First-principles data

Crystal  Space group  Case  Theory  Remark  Mg-O bond length (most elongated bond of this type) under a shear strain of 17.5% [Å]  Mg-O bond length (most elongated bond of this type) under a shear strain of 21% [Å]  Mg-O bond length (most elongated bond of this type) under a shear strain of 24.5% [Å]  Mg-O bond length (most elongated bond of this type) under a shear strain of 26.2% [Å]  Mg-O bond length (most elongated bond of this type) under a shear strain of 28% [Å]  Mg-O bond length (most elongated bond of this type) under a shear strain of 31.5% [Å]
cubic MgO  Fm-3m  pure shear stress on the (111) plane in the [1-10] direction  r2SCAN  past the first instability in r2SCAN  2.317  2.373  2.433  2.463  2.497  2.563